First-principles data

| Compound | Case | Theory | Remark | Net s spin on the atom (in its PAW sphere) [electrons] | Net p spin on the atom (in its PAW sphere) [electrons] |
|---|---|---|---|---|---|
| InGaZnO4 (amorphous, quench rate = 270 K/ps) | O atom (neighbours Ga at 1.91 Å (which has 4 O), Ga at 1.91 Å (3 O), Zn at 2.06 Å (4 O), In at 2.39 Å (6 O); 3.64 Å from the defect) at an O vacancy holding one H (charge 0; as H on metal; the missing O was bonded to 1 In, 1 Ga and 2 Zn; nearest metals Ga at 1.8 Å, Zn at 2.1 Å, In at 2.4 Å, Zn at 2.6 Å and Ga at 2.6 Å) | LAK on r2SCAN geometries | a learned potential made the glass; this form is never the stable one in HSE06 | 0.004 | 0.052 |